CClSb (space group I4mm, #107) (at 1.5 GPa) was studied in LDA, where its calculated electronic band gap equals 1.58 eV.